Calculated properties

Q: What does HSE06 hybrid DFT give for a Si-centred dangling bond with mixed Si₂O back-bonding near SiO2 on Si-strained Si0.75Ge0.25(001) (at a depth of 0.8 Å in the Si0.75Ge0.25 from interface 2) (remark: one site in one model; one charge is only metastable; this method failed its lab check on Si and SiC)?
A: The thermodynamic charge transition level ε(0/-1) referenced to the Si0.75Ge0.25 valence band maximum is 1.05 eV, the Ec − E(0/-1), Si0.75Ge0.25 is -0.14 eV, the (0/-1) charge transition level above the VBM of amorphous SiO2 is 5.44 eV and the depth of the (0/-1) defect level below the conduction band edge of amorphous SiO2 is 2.03 eV.